{"formula": "Zn2GaPN4", "sg": "I-4", "case": "+2% biaxial strain in the (001) plane", "xc": "PBEsol", "lowest zone-centre optic mode frequency (negative when imaginary) [cm-1]": 167.5}
{"formula": "YNbN2", "sg": "P6_3/mmc", "xc": "HISS", "elastic constant C33 [GPa]": 583.4, "elastic constant C44 [GPa]": 187.3, "Poisson's ratio (Voigt–Reuss–Hill average)": 0.218, "aggregate compressional wave velocity VP [km/s]": 8.419, "aggregate shear-wave velocity VS [km/s]": 5.056, "Debye characteristic temperature from elastic data [K]": 729.3}
{"formula": "AgAuIn2Bi2", "sg": "F222", "xc": "optB88-vdW", "volume [Å^3/atom]": 26}
{"formula": "LiTiPdAl", "sg": "F-43m", "xc": "BEEF-vdW", "heat of formation [eV per atom]": -0.5}
{"formula": "CoCu2In2", "sg": "P3m1", "xc": "PET-OMat-S (machine-learned potential)", "volume [Å^3/atom]": 17}
{"formula": "RuPdNi2Ge2", "sg": "P4mm", "xc": "r2SCAN", "resistivity ρ at 300 K [uOhm cm]": 67}
{"formula": "CdI2-type HfS2", "experiment": "band gap = 1.9 eV", "xc": "PBE0", "calculated energy gap [eV]": 2.7}
{"formula": "Sr4SeS3", "sg": "Cmmm", "xc": "r2SCAN+rVV10", "heat of formation [eV per atom]": -2.5}